{"compound": "Sc6CrTe2", "space_group": "P-62m", "system": "S substituting for Te, 1 in 6", "method": "DFT-r2SCAN", "a [Å]": 7.579, "unit-cell parameter c [Å]": 3.919, "average nearest-neighbor distance at the 9-coordinate dopant site [Å]": 2.951, "atomic volume change ΔΩ/Ω0 [%]": -2.491}